HSE gives the O interstitial at SiO2/4H-SiC interfaces on the two polar faces (2.2 Å into the 4H-SiC from interface 2, the C face, (000-1), of 4H-SiC against SiO2, bonded to 3 Si at charge +2, bonded to 1 C + 2 Si at charge -2) (remark: one site in one model; involves a charge that breaks a bond of the interface's own; this method missed its lab check; includes rebonding) a ΔQ (0/-2) of 15.5 amu^½ Å.
HISS predicts that a nearest-neighbor Al(Si)–F(i) pair in 4H-carborundum (h configuration on the Si sublattice, M(q = -1) = 1 μ_B, M(q = -2) = 0 μ_B) (remark: one charge is never the lowest (negative U); the pair isn't bound at some charges) has a ΔQ (-1/-2) of 2.10 amu^½ Å and a ΔR_max between charge states -1 and -2 of 0.28 Å.
HISS predicts that As on Si's site next to interstitial N in diamond cubic Si in Fd-3m (net spin 0 μB at charge +2 and 1 μB at charge +1) (remark: one charge is never the lowest (negative U); the pair isn't bound at some charges) has a ΔQ (+2/+1) of 1.43 amu^½ Å and a ΔR_max between charge states +2 and +1 of 0.23 Å.
r²SCAN predicts that O on N's site in Si2N2O in Cmc21 (net spin 1 μB at charge -2 and 0 μB at charge -3) (remark: one charge is never the lowest (negative U)) has a ΔQ (-2/-3) of 4.92 amu^½ Å and a ΔR_max between charge states -2 and -3 of 0.72 Å.
DD-r²SCAN gives a nearest-neighbor Mg(C)–Va(C) pair in cubic diamond (carbon) (total magnetic moment 2 μB for q = -2 and 1 μB for q = -3) (remark: an unsure charge correction) a ΔQ (-2/-3) of 0.23 amu^½ Å and a ΔR_max between charge states -2 and -3 of 0.02 Å.
HISS gives a nearest-neighbor C(Al)–Va(O) pair in alpha-aluminum(III) oxide in R-3c (spin-polarized, total moment 0 μB at charge state +3 and 1 μB at charge state +2, not the lowest-energy structure but a metastable one at charge state +2) (remark: it has rearranged away from the named sites; one charge is never the lowest (negative U); an unsure charge correction) a ΔQ (+3/+2) of 1.90 amu^½ Å and a ΔR_max between charge states +3 and +2 of 0.23 Å.
HISS gives a nearest-neighbor Al(Si)–Si(N) pair in beta-trisilicon tetranitride in P63/m (N sublattice position coordinated by 3 Si atoms, mean separation 1.73 Å, total spin magnetization 1 μB (charge state +3), 0 μB (charge state +2), metastable state of the +2 defect) (remark: one charge is never the lowest (negative U)) a ΔQ (+3/+2) of 1.97 amu^½ Å and a ΔR_max between charge states +3 and +2 of 0.26 Å.
HSE gives an O vacancy near the interface of HfO2/SiO2 on Si(110) (SiO2 side of interface 1 between the upper Si(110) surface and amorphous SiO2, depth 1.2 Å, site coordinated to 2 Si) (remark: one site in one model; one charge is only metastable; the defect moves or rebonds away from this site; not converged with the cell's size; this method missed its lab check; includes rebonding) a ΔQ (+1/0) of 20.9 amu^½ Å.
DD-r²SCAN gives the O(i) defect in monoclinic zirconium(IV) oxide (total magnetic moment 0 μB for q = 0 and 1 μB for q = -1) (remark: one charge is never the lowest (negative U)) a ΔQ (0/-1) of 5.75 amu^½ Å and a ΔR_max between charge states 0 and -1 of 1.01 Å.
HSE gives the Re(Al) defect in wurtzite aluminium nitride (total magnetic moment 0 μB for q = +4 and 1 μB for q = +3) (remark: an unsure charge correction) a ΔQ (+4/+3) of 1.22 amu^½ Å and a ΔR_max between charge states +4 and +3 of 0.07 Å.
r²SCAN predicts that Be on Ga's site next to a vacancy of O in beta-Ga2O3 in C2/m (on the Ga site with 4 O neighbours at a mean 1.84 Å and the O site with 3 Ga neighbours at a mean 1.91 Å, net spin 1 μB at charge 0 and 0 μB at charge -1, in a metastable form at charge -1) (remark: one charge is never the lowest (negative U)) has a ΔQ (0/-1) of 5.54 amu^½ Å and a ΔR_max between charge states 0 and -1 of 0.44 Å.
HSE gives the S(O) defect in HfZrO4 (hafnium zirconate) in Pc (on the O sublattice with 2 Hf and 1 Zr neighbours, average bond length 2.11 Å, total magnetization 0 μB for q = +2 and 1 μB for q = +1, in a metastable structure at q = +1) (remark: one charge is never the lowest (negative U)) a ΔQ (+2/+1) of 6.03 amu^½ Å and a ΔR_max between charge states +2 and +1 of 0.72 Å.
HSE gives interstitial O near the interface of amorphous SiO2 on amorphous InGaZnO4 (4.7 Å into the amorphous InGaZnO4 from interface 1, bonded to 1 In + 1 O + 1 Zn at charge +2, bonded to 1 Ga + 1 In + 1 Zn at charge -2) (remark: one site in one model; the glass itself may hold the carrier; not converged with the cell's size; this method missed its lab check; includes rebonding) a ΔQ (0/-2) of 22.4 amu^½ Å.
HSE predicts that As on In's site in zinc-blende InP in F-43m (net spin 0 μB at charge +2 and 1 μB at charge +1) has a ΔQ (+2/+1) of 1.86 amu^½ Å and a ΔR_max between charge states +2 and +1 of 0.10 Å.
HSE gives C at an interstitial site near the interface between (0001)-oriented 4H-SiC and its Al2O3 overlayer (amorphous Al2O3 on 4H-SiC(0001) (Si face), interface no. 1, 1.1 Å from the interface into the Al2O3, coordinated by 1 Al + 2 O at q = +2 and by 3 Al + 1 O at q = -2) (remark: one site in one model; includes a wider rearrangement of the stack; the defect moves or rebonds away from this site; not converged with the cell's size; its depth differs with its charge; this method missed its lab check; includes rebonding) a ΔQ (0/-2) of 19.8 amu^½ Å.
HSE gives a nearest-neighbor Sc(Hf)–Cu(i) pair in monoclinic hafnium(IV) oxide (total magnetic moment 1 μB for q = -1 and 0 μB for q = -2) (remark: one charge is never the lowest (negative U)) a ΔQ (-1/-2) of 2.51 amu^½ Å and a ΔR_max between charge states -1 and -2 of 0.14 Å.
r²SCAN predicts that a nearest-neighbor Ge(Si)–Na(i) pair in α-quartz silicon(IV) oxide in P3221 (spin-polarized, total moment 1 μB at charge state 0 and 0 μB at charge state -1, not the lowest-energy structure but a metastable one at charge state -1) (remark: one charge is never the lowest (negative U)) has a ΔQ (0/-1) of 3.15 amu^½ Å and a ΔR_max between charge states 0 and -1 of 0.32 Å.
r²SCAN predicts that a nearest-neighbor F(N)–Sc(Ga) pair in hexagonal gallium mononitride (total magnetic moment 0 μB for q = +2 and 1 μB for q = +1) (remark: one charge is never the lowest (negative U)) has a ΔQ (+2/+1) of 3.99 amu^½ Å and a ΔR_max between charge states +2 and +1 of 0.72 Å.
HISS predicts that the Ru(Ti) defect in rutile titanium(IV) oxide (spin-polarized, total moment 3 μB at charge state +1 and 2 μB at charge state 0, not the lowest-energy structure but a metastable one at charge state +1) (remark: depends on the cell's size) has a ΔQ (+1/0) of 1.22 amu^½ Å and a ΔR_max between charge states +1 and 0 of 0.08 Å.
HISS gives the Ga(P) defect in zinc blende gallium monophosphide (total magnetic moment 3 μB for q = +1 and 2 μB for q = 0) (remark: the spin is unsure) a ΔQ (+1/0) of 2.33 amu^½ Å and a ΔR_max between charge states +1 and 0 of 0.11 Å.
HISS predicts that the Ta(Cd) defect in cubic cadmium(II) telluride (total magnetic moment 1 μB for q = +2 and 2 μB for q = +1) has a ΔQ (+2/+1) of 3.23 amu^½ Å and a ΔR_max between charge states +2 and +1 of 0.08 Å.
HSE predicts that an As vacancy near the interface of Al2O3 on As-terminated In0.5Ga0.5As(001) (1.1 Å into the In0.5Ga0.5As from interface 1, the upper As-terminated (001) face of In0.5Ga0.5As against Al2O3, at a site bonded to 1 Al + 1 Ga + 1 In) (remark: one site in one model; not converged with the cell's size; this method missed its lab check; includes rebonding) has a ΔQ (+3/+1) of 20.2 amu^½ Å.
HISS predicts that the Ag(Si) defect in zinc blende SiGe in F-43m (ordered compound, not a random alloy, M_tot(q = +1) = 2 μB, M_tot(q = 0) = 1 μB) (remark: the spin is unsure) has a ΔQ (+1/0) of 1.73 amu^½ Å and a ΔR_max between charge states +1 and 0 of 0.08 Å.
HSE predicts that interstitial Ag near the interface of amorphous HfO2 on amorphous InGaZn4O7 (3.7 Å into the amorphous InGaZn4O7 from interface 2, bonded to 4 O at charge +5, bonded to 3 O + 3 Zn at charge +1) (remark: one site in one model; the glass itself may hold the carrier; includes a wider rearrangement of the stack; involves a charge at which the stack's own anions bond to each other; the defect moves or rebonds away from this site; not converged with the cell's size; its depth differs with its charge; includes rebonding) has a ΔQ (+5/+3) of 15.4 amu^½ Å.
DD-r²SCAN gives the Ga(Mg) defect in MgO (magnesium monoxide) in Fm-3m (total magnetic moment 0 μB for q = +1 and 1 μB for q = 0) (remark: one charge is never the lowest (negative U)) a ΔQ (+1/0) of 1.68 amu^½ Å and a ΔR_max between charge states +1 and 0 of 0.17 Å.
HSE gives the As(O) defect in B4 zinc monoxide (spin-polarized, total moment 1 μB at charge state +2 and 2 μB at charge state +1, not the lowest-energy structure but a metastable one at charge state +2) (remark: one charge is never the lowest (negative U); a lower electronic state was found) a ΔQ (+2/+1) of 2.83 amu^½ Å and a ΔR_max between charge states +2 and +1 of 0.18 Å.
HSE gives N on O's site next to interstitial H in bixbyite In2O3 in Ia-3 (net spin 1 μB at charge +1 and 0 μB at charge 0, in a metastable form at charge +1) (remark: one charge is never the lowest (negative U)) a ΔQ (+1/0) of 2.37 amu^½ Å and a ΔR_max between charge states +1 and 0 of 0.15 Å.
DD-r²SCAN predicts that the Cr(Zn) defect in cubic zinc monosulfide (total magnetic moment 3 μB for q = +1 and 4 μB for q = 0) has a ΔQ (+1/0) of 2.58 amu^½ Å and a ΔR_max between charge states +1 and 0 of 0.18 Å.
HSE gives interstitial H near the interface of ZrO2/SiO2 on Si(001) (depth 2.0 Å into a-ZrO2 from the second SiO2–ZrO2 interface (interface 3), q = +1: 1 O neighbours, q = -1: 2 Zr neighbours) (remark: one site in one model; not converged with the cell's size; its depth differs with its charge; this method missed its lab check; includes rebonding) a ΔQ (+1/-1) of 10.3 amu^½ Å.
HSE predicts that near-interfacial C_i defect in an a-Al2O3/a-InGaZn4O7 stack (in amorphous Al2O3, 2.0 Å from interface 2, coordinated by 1 Al and 2 O in charge state +2 and by 2 Al and 1 O in charge state 0) (remark: one site in one model; one charge is only metastable; includes a wider rearrangement of the stack; not converged with the cell's size; this method missed its lab check; includes rebonding) has a ΔQ (+2/+1) of 17.9 amu^½ Å.
HISS gives the Hf(Y) defect in bixbyite yttrium sesquioxide (Y sublattice position coordinated by 6 O atoms, mean separation 2.28 Å, total spin magnetization 0 μB (charge state +1), 1 μB (charge state 0), metastable state of the +1 defect) a ΔQ (+1/0) of 2.83 amu^½ Å and a ΔR_max between charge states +1 and 0 of 0.14 Å.
HSE predicts that a nearest-neighbor Al(Ga)–O(i) pair in InGaZnO4 (indium gallium zinc oxide) in P2/m (ordered-cation model, N↑ − N↓ equivalent to 1 μB at q = +1 and 0 μB at q = 0) has a ΔQ (+1/0) of 3.03 amu^½ Å and a ΔR_max between charge states +1 and 0 of 0.14 Å.